1. Cr3 O8 W1 in #6: r2SCAN+rVV10 DOS within ~0.4 eV of E_F 0.278 states/eV per atom, spin polarisation in the vicinity of the Fermi level 75.11 %, largest local spin magnetic moment μ_spin 2.233 μ_B
2. B2 Co1 Fe1 in #26, +0.8% uniaxial strain along [001]: MACE-MPA-0 (machine-learned potential) cell volume per atom 8 A^3/atom
3. Ga1 In1 N2 in #31, +2% uniaxial strain along [010], other dimensions held: GGA-PBE strain energy 4.244 meV/atom, uniaxial normal stress (compression negative) 5.069 GPa
4. Ba2 O6 Ti1 Zr1 in #123, -1.5% uniaxial strain along [110]: r2SCAN meta-GGA cell volume per atom 14 A^3/atom